First-principles data

Pt2STe, two-dimensional structure, two monolayers stacked with a 180° twist, sulfur above tellurium by DFT-LDA (remark: doubtful) => work function φ 4.8 eV
Bi2GeTe4, two-dimensional structure, parallel bilayer, Te-on-Te stacking by rev-vdW-DF2 => ionization energy 5.3 eV
C4GePb2Si (P3m1), periodic 1/1 multilayer by PBE+D3(BJ) => atomic volume 15 A^3/atom
BiF2LaTe2 (P3m1), periodic 1/1 multilayer by DFT (PBEsol) => B0 47 GPa
MnPtTe2 (Pmma) by PET-OMat-S (machine-learned potential) => heat of formation -0.1 eV per atom
In2SeS, sheet by PBE+D3(BJ) (remark: doubtful) => ionization energy 6.3 eV
LiBiTi2O6 (R3) by DFT (PBEsol) => atomic volume 11 A^3/atom
LiNaSe2 (P3m1) by r2SCAN meta-GGA => atomic volume 23 A^3/atom
V2SSeTe2 (P3m1) by DFT (PBEsol) => density of electronic states g(E) within roughly 0.4 eV on either side of the Fermi level 0.622 states/eV per atom, spin polarization ratio near the Fermi energy -21.73 %, maximum spin magnetic moment on a single atom 0.705 Bohr magnetons
V2GaP (P63/mmc) by DFT (PBE) => computed band-gap energy 0.0 eV
CoO2, sheet, two layers, turned 180°, O over O by r2SCAN+D3(BJ) => density of electronic states g(E) within roughly 0.2 eV on either side of the Fermi level 0.649 states/eV per atom, spin polarization ratio near the Fermi energy -99.54 %, maximum spin magnetic moment on a single atom 0.720 Bohr magnetons, interlayer binding energy of the bilayer 0.230 J m⁻²
Bi2SeTe2, two-dimensional structure, 2L, parallel, top-layer Te over bottom-layer Bi by DFT (PBE) => computed smallest valence-to-conduction band gap at the same k-point 0.683 eV
Co6MoW (P-6m2) by RPBE => total magnetic moment per atom 0.2 μ_B/atom
AsIn4P2Sb (P-4m2), periodic 2/2 multilayer by PET-MAD-S 1.6+D3(BJ) (machine-learned potential) => heat of formation -0.3 eV per atom
GeHfO8SiZr (P2), periodic 2/2 multilayer by DFT (PBEsol) (remark: doubtful: it includes the strain energy of another functional's geometry) => heat of formation -3.0 eV per atom
zincblende GeSi (F-43m), periodic 1/1 multilayer by GFN1-xTB (tight binding) => atomic volume 23 A^3/atom